First-principles data

1. MgCN2 in R-3m: DSH calculated largest spacing between adjacent energy levels near the Fermi level 6.433 eV, calculated gap between the highest occupied and lowest unoccupied levels 6.433 eV
2. Rh2Pd in P-3m1, Ag_Pd defect, substitution level 1/9: r2SCAN+SOC electronic DOS in a window of about ±0.4 eV centered on the Fermi energy 1.502 states/eV per atom
3. CaCO3 in P-1: r2SCAN ΔEf -2.4 eV per atom; vs expt.: CaCO3 (limestone (calcite), R-3c): formation enthalpy -1206.9 kJ/mol (298.15 K)
4. La4RhO7 in C2/m, neutral H_i defect, supercell size: 36 atoms: r2SCAN electronic DOS in a window of about ±0.4 eV centered on the Fermi energy 0.177 states/eV per atom
5. hexagonal K3Bi in P63/mmc, (0001) surface, 5.4 Å film: HISS+SOC IP 2.2 eV
6. SiO2 in P1, Nb_Si defect (site 2 of 4), 25% Nb doping: TASK (remark: doubtful: differences from other cells or methods may come from unequal k-meshes, smearings or other settings) maximum local spin moment 0.737 Bohr magnetons
7. AgCrTe2 in R-3m, (11-20) face, 7.9 Å thick layer: r2SCAN net magnetic moment μ 0.8 Bohr magnetons per atom
8. β-Ga2O3 in C2/m, Ni substituting for Ga (6-fold site), 25% Ni: LDA total spin magnetic moment of the cell 1 Bohr magnetons, maximum local spin moment 0.728 Bohr magnetons
9. PdAuAg in C2: PET-MAD-S 1.6 (machine-learned potential) Voigt–Reuss–Hill shear modulus 33.18 GPa, VRH Young's modulus 91.39 GPa, Hill-averaged Poisson ratio 0.377, aggregate compressional wave velocity VP 3.499 km/s, polycrystalline transverse sound velocity 1.554 km/s, Debye temperature derived from elastic moduli 204.8 K
10. Ge6TeSe5 in Cm, (010) face, 11.9 Å thick layer: PBEsol electron affinity (EA) 4.2 eV
11. Ti2ZnSn in P4/mmm: PBEsol electronic DOS in a window of about ±0.4 eV centered on the Fermi energy 0.796 states/eV per atom
12. MgC2 in P4_2/mnm, (110) face, 8.3 Å thick layer: r2SCAN+rVV10 calculated Eg (direct) 2.971 eV
13. ordered CuInSe1.5S0.5 in C2: r2SCAN+D3(BJ) ΔEf -0.6 eV per atom
14. ordered In0.8Ga0.2P in I-4m2, (100) face, 6.1 Å thick layer: HSEsol calculated VBM–CBM gap 1.0 eV; vs expt.: bulk In0.8Ga0.2P (alloy, F-43m): band gap 1.54 eV (single crystal, 300 K, direct, absorption)
15. ordered Hf0.8Zr0.2SSe in P3m1, I_Se defect (site 4 of 5), substitution level 1/15: r2SCAN+rVV10 calculated gap between the highest occupied and lowest unoccupied levels 0.000 eV
16. Zr3InC in C2/m, (100) face, 9.7 Å thick layer: HSE06 calculated VBM–CBM gap 0.0 eV